Calculated properties

compound & space group & functional & enthalpy of formation [eV atom⁻¹] \\
\hline
Lu$_{3}$Zr$_{13}$C$_{14}$ & Pm$\bar{3}$m & DFT-r2SCAN & -0.87 \\
LaAlN$_{2}$ & P3$_{1}$21 & r²SCAN+rVV10 & -1.65 \\
AuIn$_{17}$Sb$_{6}$S$_{36}$ & Pm & HSEsol & -0.53 \\
CoAlSi & F$\bar{4}$3m & DFT-r2SCAN & -0.33 \\
HfIr3 & P63/mmc & DFT-r2SCAN & -0.83 \\
Ba$_{2}$PdSi & R3m & r²SCAN+rVV10 & -0.58 \\
HgZnBe2Te4 & I-4 & r²SCAN+rVV10 & -0.39 \\
perovskite potassium magnesium trifluoride & Pm$\bar{3}$m & r²SCAN+rVV10 & -3.65 \\